DFT results

Crystal & System & Functional & Remark & Shortest Sn–O bond length [angstrom] & Length of the longest tin–oxygen bond [angstrom] & Interatomic distance of the Sn-O bond (substrate to adsorbate) [angstrom] \\
\hline
bare (110)-oriented surface of rutile-structured SnO$_2$ & surface Sn atom (bonded to 5 O, and to O of the adsorbate; 1.5 Å below the adsorbate-free surface's top heavy atom; one of 2 alike) beside reacted acetic acid (split into C2H3O2 (on Sn) and H (on O)), coverage 0.78 per nm² & r2SCAN+rVV10 & other products may be lower & 2.05 & 2.08 & 2.12 \\